Computed values

- tetragonal samarium orthovanadate [I4$_{1}$/amd, no. 141]: r²SCAN mean onsite force constant of the samarium atoms 215 N/m, mean onsite force constant of the vanadium atoms 816 N/m, mean onsite force constant of the oxygen atoms 242 N/m